Sr4HfZrTi2O12 in Pmm2, orthorhombic by r2SCAN (remark: doubtful: the cell and its end members may not have kept one structure) => E_mix (ref. Sr2HfTiO6 and Sr2ZrTiO6, both Amm2) 0.068 meV per atom